Calculated properties

Task: estimate the SOGGA result for Cs2Lu2Bi2S (I4/mmm).
Answer: density of states within about 0.2 eV of the Fermi level 0.286 states/eV per atom

Task: estimate the PBEsol+SOC result for CoNiB2 (Pmc2_1) (remark: doubtful: the average over energy may be far from the value at the Fermi level itself, and can even change the other way).
Answer: density of states within about 0.2 eV of the Fermi level 0.588 states/eV per atom

Task: estimate the DFT (PBEsol) result for bismuth sulphide (Bi2S3) (R-3m) (remark: doubtful: the average over energy may be far from the value at the Fermi level itself, and can even change the other way).
Answer: density of states within about 0.2 eV of the Fermi level 0.234 states/eV per atom

Task: estimate the r2SCAN meta-GGA result for RuCu3Al5 (I-4m2) (+2.4% uniaxial strain along [100], other dimensions held).
Answer: density of states within about 0.2 eV of the Fermi level 0.461 states/eV per atom, energy relative to the unstrained cell 4.927 meV/atom and uniaxial stress, positive in tension 4.368 GPa